Simulation summary

CdIn3 (space group P63/mmc), (0001) surface, 10.8 Å film; DFT-PBE; mean distance to the nearest neighbour: 3.292 Å; distance between the film's outermost nuclei: 8.211 Å; shortest distance between two atoms: 3.266 Å